compound	symmetry	case	method	remark	formation enthalpy [eV/atom]
Ba$_4$CuPdSi$_6$	#42	-	DFT-r2SCAN	-	-0.57
CuAgCrO$_4$	#82	-	DFT-r2SCAN	-	-1.18
MnFeCoNi9	P4mm	-	PET-OMat-S (machine-learned potential)	-	-0.07
CsIrS2	P63/mmc	-	DFT-HSE06	-	-0.81
TiMnCrO$_6$	#149	-	DFT-PBEsol	not the ground state	-2.24
MgFePd$_6$	#65	-	PET-OMat-S (machine-learned potential)	-	-0.29
NaLiSn4Cl10	I422	-	r2SCAN+rVV10	doubtful: it includes the strain energy of another functional's geometry	-1.35
Ba$_2$FeNbO$_6$	#123	starting from the monoclinic Cm structure	DFT-PBEsol	-	-2.64
BaSr2Zn4	Immm	-	DFT-HSE06	-	-0.16
Y2PdMn3Ga4	P-4m2	-	DFT-PBEsol	-	-0.31
Ge$_3$Si$_2$C	#156	-	DFT (LDA)	doubtful: it includes the strain energy of another functional's geometry	0.41
ScCoTiSi$_2$	#12	-	DFT-PBEsol	-	-0.85
K$_2$SiAsP	#46	-	AM05	doubtful: it includes the strain energy of another functional's geometry	-0.46
K$_2$PdSe$_2$	#36	-	DFT (LDA)	doubtful: it includes the strain energy of another functional's geometry	-0.95
C5H5Cl3GaN	P21/c	-	r2SCAN+D3(BJ)	-	-0.47
Co$_3$Zn$_2$Sn	#164	-	DFT-PBEsol	-	-0.06
LaInGeN2O2	P3m1	-	DFT-r2SCAN	-	-1.14
CaTiIrAl	#216	-	PET-OMat-S (machine-learned potential)	-	-0.40
Al$_2$Zr$_2$Se$_3$S$_3$	#6	-	r2SCAN+SOC	-	-1.24
PdCoAuIn	#47	-	DFT-PBEsol	-	-0.09
Ru$_3$Pd$_3$Al$_5$Sn	#35	-	PET-OMAD-S (machine-learned potential)	-	-0.74
Pd$_2$S	#194	-	RPA@r2SCAN	-	-0.17
Ni$_7$AgCuSn$_3$	#44	-	DFT-r2SCAN	-	-0.03
TaNbRuCo3	R3m	-	DFT-PBEsol	-	-0.19